First-principles data

- gas-phase reaction SbH2(OEt) → SbH3 + MeCHO: transition-state theory on PBE0-D3(BJ) (remark: not checked against measurements) decadic logarithm of k∞ in s⁻¹ at a temperature of 200 °C -10.5, decadic logarithm of k∞ in s⁻¹ at a temperature of 300 °C -6.3, decadic logarithm of k∞ in s⁻¹ at a temperature of 400 °C -3.3
- rutile stannic oxide, V_O-Al_Sn complex, most stable configuration of each charge state: HSEsol (remark: the supercell may bias an open shell's anisotropy; not checked against measurements) lowest eigenvalue of the elastic dipole tensor in charge state +2, with the Fermi level at the VBM (positive for lattice expansion) -21.3 eV, intermediate principal value of the elastic dipole tensor (positive = expansive) for charge state +2, Fermi level at the VBM -6.6 eV, highest principal component of the elastic dipole tensor, P_max (charge state +2, Fermi level at the valence band maximum, positive for expansion of the host) 7.6 eV
- amorphous phase of In-Ga-Zn-O with 10:1:1 cation stoichiometry, O atom (of those within 4 Å) whose 1s level changes most at interstitial H (charge -1): r2SCAN ΔSCF (remark: not checked against measurements; a learned potential made the glass; without the cell's charged background, about 0.2 eV higher per unit of positive charge; some sites include a lasting rearrangement of the glass; most sites probably have a lower form) O 1s XPS binding-energy shift from the element's mean in the defect-free film (15-site average) -0.12 eV, O 1s core-level binding energy shift relative to the O average in the defect-free film (minimum over 15 sites) -0.83 eV, O 1s binding energy minus its mean over O atoms in the defect-free film, highest of 15 sites 0.77 eV, O 1s ⟨ΔEb⟩ over the 6 sites with bonds to 3 In (zero at the mean O binding energy of the film without defects) -0.54 eV, average O 1s BE shift for the 4 sites with 3 In and 1 Ga nearest neighbors (vs. the O mean in the defect-free film) 0.21 eV, O 1s ⟨ΔEb⟩ over the 3 sites with bonds to 4 In (zero at the mean O binding energy of the film without defects) 0.22 eV
- α-phase Al2O3(0001) surface after hydroxylation, with an areal density of bridging OH of 15.3 nm⁻², reaction O-H* + Si2Cl6 → O-Si(SiCl3)Cl2* + HCl (first ligand exchange; SiCl3 = trichlorosilyl), in-plane supercell area 1.37 nm²: RPBE//r2SCAN+rVV10 (remark: r2SCAN+rVV10 missed its lab check on barriers) transition-state energy relative to the separated reactants 1.32 eV
- aqueous half-reaction [Fe(CN)5(H2O)]²⁻ + e⁻ ⇌ [Fe(CN)5(H2O)]³⁻, ligand, in any protonation state: cyanide: PBE0-D3(BJ)/SMD//B3LYP-D4 with 12 explicit outer waters (remark: the method's mean absolute error on like measurements is 0.19 V; a species may have a lower form) standard electrode potential vs SHE 0.38 V
- tetragonal (P42/nmc) ZrO2 with Y on 6.25% of the cation sites, Ga on 6.25% of the cation sites and compensating vacancies on 3.12% of the O sites, stress-free, one quasi-random Zr28Y2Ga2O62 cell: HSE06 on r2SCAN+rVV10 geometries (remark: the same calculation in r2SCAN+rVV10 missed its lab check) energy referenced to the polar Pca21 structure -22.5 meV per formula unit
- gas-phase dissociative electron attachment e⁻ + AlMe(NHMe) → AlMe + NHMe⁻: r2SCAN-D4//ωB97X-D3(BJ) (remark: not checked against measurements) 0 K thermochemical limit for the reaction 2.53 eV
- outward diffusion of O at the Ni/Si-terminated NiSi(111) surface, axes b < a < c, the most weakly bound atom of an adsorbed layer of 10.4 O atoms/nm² (8 per cell), with the others left on the surface, from its most stable site up to 2.15 Å deep to that on the surface: rev-vdW-DF2 + harmonic transition-state theory (remark: not checked against measurements; the layer reconstructs the surface, and other reconstructions may be lower; metastable, as a structure with another adatom moved lies lower; the saddle leads to a state with another adatom moved) log₁₀ rate constant (s⁻¹) at 200 °C 6.6, log₁₀ rate constant (s⁻¹) at 300 °C 7.8, log₁₀ rate constant (s⁻¹) at 400 °C 8.5